Calculated properties

An O atom (neighbours Zn at 1.87 Å (which has 4 O), Zn at 1.92 Å (5 O), Zn at 1.92 Å (4 O), Zn at 2.08 Å (5 O)) in amorphous Ga-Zn-O with Ga:Zn = 1:5 (defect-free, melt-quenched sample 4, broadened by 1 eV, energy scale aligned to the experimental peak of ZnO) was studied in r²SCAN with a full core hole (remark: such values missed their lab check; a learned potential made the glass), where its onset energy of the oxygen K-edge NEXAFS spectrum at the 0.25 Mb level equals 532.36 eV, its center of gravity of the O K-edge absorption from 528 to 548 eV equals 538.93 eV, its energy of the 1st of 3 peaks in the oxygen K-edge X-ray absorption spectrum equals 535.0 eV, its energy of the 2nd of 3 maxima in the oxygen K-edge X-ray absorption spectrum equals 541.2 eV and its O K-edge XAS peak energy E_peak (3rd of 3) equals 544.0 eV. Within r²SCAN with a full core hole, an O atom (of a hydroxyl; neighbours Ga at 1.89 Å (which has 5 O), Ga at 1.90 Å (5 O); H at 1.004 Å; 1.0 Å from the defect) at interstitial H (charge +1; as a hydroxyl; nearest metals Zn at 2.4 Å, Ga at 2.6 Å, Ga at 2.6 Å, Zn at 2.8 Å and Zn at 2.8 Å) in amorphous Ga-Zn oxide (Ga:Zn = 5:1) (1 eV broadening, energy scale calibrated to ZnO's measured peak) (remark: such values missed their lab check; a learned potential made the glass) is found to have an onset energy of the oxygen K-edge NEXAFS spectrum at the 0.25 Mb level of 534.18 eV, a center of gravity of the O K-edge absorption from 528 to 548 eV of 540.13 eV, an energy of the 1st of 3 peaks in the oxygen K-edge X-ray absorption spectrum of 536.1 eV, an energy of the 2nd of 3 maxima in the oxygen K-edge X-ray absorption spectrum of 539.4 eV and an O K-edge XAS peak energy E_peak (3rd of 3) of 542.4 eV. Within r²SCAN with half a core hole, an O atom (neighbours Ga at 1.83 Å (which has 4 O), Ga at 1.84 Å (4 O), In at 2.33 Å (4 O); 3.62 Å from the defect) at an O vacancy (charge 0; the missing O was bonded to 1 In, 1 Ga and 1 Zn; nearest metals Zn at 1.5 Å, In at 1.6 Å, Ga at 2.6 Å, Ga at 3.3 Å and In at 3.7 Å) in a-InGaZnO4 cooled at a rate of 3 × 10¹² K/s (spectrum broadened by 1 eV, photon energies calibrated using the experimental ZnO peak) (remark: such values missed their lab check; a learned potential made the glass) is found to have an onset energy of the oxygen K-edge NEXAFS spectrum at the 0.25 Mb level of 532.20 eV, a center of gravity of the O K-edge absorption from 528 to 548 eV of 539.06 eV, an energy of the 1st of 3 peaks in the oxygen K-edge X-ray absorption spectrum of 534.9 eV, an energy of the 2nd of 3 maxima in the oxygen K-edge X-ray absorption spectrum of 538.6 eV and an O K-edge XAS peak energy E_peak (3rd of 3) of 543.2 eV. Within LAK with a full core hole on r²SCAN geometries, an O atom (neighbours In at 2.09 Å (which has 6 O), In at 2.16 Å (5 O), In at 2.18 Å (5 O), In at 2.26 Å (7 O)) in amorphous mixed oxide of indium, gallium and zinc in the atomic proportions 4:1:1 (1 eV broadening applied, energies calibrated with the experimental ZnO peak, for defect-free quenched realization 7 after reorganising to a lower-energy structure) (remark: such values missed their lab check; a learned potential made the glass) is found to have an onset energy of the oxygen K-edge NEXAFS spectrum at the 0.25 Mb level of 531.55 eV, a center of gravity of the O K-edge absorption from 528 to 548 eV of 538.53 eV, an energy of the 1st of 2 peaks in the oxygen K-edge X-ray absorption spectrum of 533.2 eV and an energy of the 2nd of 2 maxima in the oxygen K-edge X-ray absorption spectrum of 539.0 eV. An O atom (of a hydroxyl; neighbours Ga at 2.02 Å (which has 5 O), In at 2.17 Å (6 O), In at 2.21 Å (6 O); H at 0.994 Å; 0.99 Å from the defect) at interstitial H (charge +1; as a hydroxyl; nearest metals Ga at 2.4 Å, Ga at 2.6 Å, Ga at 2.6 Å, In at 2.6 Å and In at 2.9 Å) in amorphous mixed oxide of indium, gallium and zinc in the atomic proportions 3:2:1 (spectrum broadened by 1 eV, photon energies calibrated using the experimental ZnO peak) was studied in LAK with a full core hole on r²SCAN geometries (remark: such values missed their lab check; a learned potential made the glass), where its onset energy of the oxygen K-edge NEXAFS spectrum at the 0.25 Mb level equals 533.89 eV, its center of gravity of the O K-edge absorption from 528 to 548 eV equals 540.01 eV, its energy of the 1st of 4 peaks in the oxygen K-edge X-ray absorption spectrum equals 535.6 eV, its energy of the 2nd of 4 maxima in the oxygen K-edge X-ray absorption spectrum equals 537.9 eV, its O K-edge XAS peak energy E_peak (3rd of 4) equals 539.9 eV and its O K-edge XANES peak energy (peak 4 of 4) equals 542.8 eV. Within r²SCAN with a full core hole, an O atom (of a hydroxyl; neighbours Zn at 1.91 Å (which has 4 O), In at 2.30 Å (6 O); H at 0.976 Å; 0.98 Å from the defect) at interstitial H (charge +1; as a hydroxyl; nearest metals Zn at 2.4 Å, In at 2.6 Å, In at 2.8 Å, In at 2.9 Å and In at 3.0 Å) in amorphous In-Zn-O with In:Zn = 2:1 (spectrum broadened by 1 eV, photon energies calibrated using the experimental ZnO peak) (remark: such values missed their lab check; a learned potential made the glass; the structure isn't a minimum in HSE06) is found to have an onset energy of the oxygen K-edge NEXAFS spectrum at the 0.25 Mb level of 532.90 eV, a center of gravity of the O K-edge absorption from 528 to 548 eV of 539.30 eV, an energy of the 1st of 2 peaks in the oxygen K-edge X-ray absorption spectrum of 537.3 eV and an energy of the 2nd of 2 maxima in the oxygen K-edge X-ray absorption spectrum of 539.7 eV. An O atom (neighbours Ga at 1.85 Å (which has 3 O), Zn at 1.95 Å (4 O), In at 2.06 Å (6 O); 3.23 Å from the defect) at an O vacancy (charge 0; the missing O was bonded to 3 Ga; nearest metals Ga at 1.4 Å, Ga at 1.6 Å, Ga at 2.1 Å, Ga at 2.8 Å and Ga at 3.4 Å) in amorphous mixed oxide of indium, gallium and zinc in the atomic proportions 1:4:1 (spectrum broadened by 1 eV, photon energies calibrated using the experimental ZnO peak) was studied in LAK with a full core hole on r²SCAN geometries (remark: such values missed their lab check; a learned potential made the glass), where its onset energy of the oxygen K-edge NEXAFS spectrum at the 0.25 Mb level equals 531.75 eV, its center of gravity of the O K-edge absorption from 528 to 548 eV equals 538.84 eV, its energy of the 1st of 3 peaks in the oxygen K-edge X-ray absorption spectrum equals 535.8 eV, its energy of the 2nd of 3 maxima in the oxygen K-edge X-ray absorption spectrum equals 539.1 eV and its O K-edge XAS peak energy E_peak (3rd of 3) equals 544.5 eV. Within LAK with a full core hole on r²SCAN geometries, an O atom (neighbours Zn at 1.82 Å (which has 4 O), Zn at 1.91 Å (4 O), In at 2.14 Å (6 O)) in amorphous mixed oxide of indium, gallium and zinc in the atomic proportions 1:1:2 (defect-free, melt-quenched sample 8, broadened by 1 eV, energy scale aligned to the experimental peak of ZnO) (remark: such values missed their lab check; a learned potential made the glass) is found to have an onset energy of the oxygen K-edge NEXAFS spectrum at the 0.25 Mb level of 531.41 eV, a center of gravity of the O K-edge absorption from 528 to 548 eV of 538.54 eV, an energy of the 1st of 6 peaks in the oxygen K-edge X-ray absorption spectrum of 533.0 eV, an energy of the 2nd of 6 maxima in the oxygen K-edge X-ray absorption spectrum of 535.0 eV, an O K-edge XAS peak energy E_peak (3rd of 6) of 536.8 eV and an O K-edge XANES peak energy (peak 4 of 6) of 539.9 eV.